Simulation summary

compound & symmetry & system & functional & ionization potential [eV] \\
\hline
uranyl metaborate (UB2O6) & - & Be(B) defect in a sheet, site fraction 1/6 & HISS & 9.89 \\
SnSi3 & Pmmn & (100) slab, d_slab = 8.1 Å, hydrogen termination & DFT-HSE06 & 5.08 \\
Cs2CaClI3 & Immm & (100) slab, film 10.7 angstroms in thickness & mBEEF & 5.90 \\
gadolinium(III) sulfide (Gd2S3) & Pnma & (001) slab, film 15.1 angstroms in thickness & HSE12 & 5.05 \\
InAl4P4As & Imm2 & (100) slab, film 7.9 angstroms in thickness & DFT-PBEsol & 5.46 \\
Cd2HgSSe2 & I-4m2 & (100) slab, film 8.5 angstroms in thickness & SCAN & 5.76 \\
FrAuI2Cl & I4/mmm & (100) slab, film 4.1 angstroms in thickness & DFT-r2SCAN & 5.73 \\
KBaSb & P63/mmc & (11-20) slab, film 6.0 angstroms in thickness & MS2 & 2.49 \\
CdHgS2 & P3m1 & (11-20) slab, film 4.1 angstroms in thickness & DFT-r2SCAN & 6.00 \\
ZrSnS4 & P21/m & two-dimensional (2D) nanosheet, layer number N = 1 & HSE06+D3 & 7.25 \\
BaYNO & Pca21 & (100) slab, film 10.7 angstroms in thickness & DFT-PBEsol & 2.67 \\
Ca2GeS4 & Fddd & (001) slab, film 11.3 angstroms in thickness & DFT-HSE06 & 6.79 \\
In3Al2AsSb4 & C2 & (100) slab, film 19.8 angstroms in thickness & DFT-HSE06 & 5.01 \\
K2CdCl4 & C2/m & (100) surface, 11.5 Å film & DFT (LDA) & 6.41 \\
InAlTe2 & R3m & (11-20) slab, film 6.1 angstroms in thickness & DFT-PBEsol & 4.59 \\
Fr4OCl2 & I4/mmm & (100) slab, film 5.8 angstroms in thickness & HISS & 3.29 \\